TO phonon, by material and method

diamond cubic Si (Fd-3m): calculated: MS2 536 cm⁻¹; DFT (LDA) 514 cm⁻¹; DFT-r2SCAN 519 cm⁻¹; DFT-HSE06 528 cm⁻¹; DFT-PBEsol 509 cm⁻¹ | expt.: 520 cm⁻¹ (bulk, zero pressure, Raman); 521 cm⁻¹ (diamond, 298 K, degenerate with LO)
rock-salt CaSe (Fm-3m): calculated: PET-OMat, harmonic, on a structure that the potential relaxed and DFT didn't 169 cm⁻¹; OFR2 186 cm⁻¹; DFT (LDA) 191 cm⁻¹; PBE+D3 186 cm⁻¹; DFT-PBEsol 182 cm⁻¹ | expt.: 168 cm⁻¹
zinc-blende CuBr: calculated: revTPSS 128 cm⁻¹; DFT (LDA) 159 cm⁻¹; DFT-HSE06 126 cm⁻¹; DFT-r2SCAN 132 cm⁻¹; DFT-PBEsol 144 cm⁻¹ | expt.: 133 cm⁻¹ (zincblende, single crystal, Raman scattering); 128 cm⁻¹ (zincblende, k = 0); 125 cm⁻¹ (zincblende)
zinc-blende ZnS: calculated: DFT-PBE 260 cm⁻¹; r2SCAN0 279 cm⁻¹; DFT (LDA) 291 cm⁻¹; DFT-HSE06 271 cm⁻¹; DFT-PBEsol 279 cm⁻¹ | expt.: 274 cm⁻¹ (zincblende); 276 cm⁻¹ (zincblende, 298 K, Raman scattering); 279 cm⁻¹ (zincblende); 271 cm⁻¹ (cubic, 298 K, Raman scattering)